Simulation summary

formula; space group; functional; remark; result
RbTlMg2F6; P4/mmm; PBE0@PBE; -; calculated E_gap 6.6 eV
B2NP; C2/m, no. 12; HSE06@PBE; -; calculated E_gap 0.8 eV
YSi2NbO8; I-4m2; DFT-PBE; doubtful; electron effective mass m* 2.32 m₀
Al2C2Hf3Ti; P-6m2, no. 187; DFT-r2SCAN; -; "D(E) averaged from about 0.4 eV below to about 0.4 eV above EF 0.310 states/eV per atom; total energy with respect to the P3m1-ordered phase 0.036 meV per atom"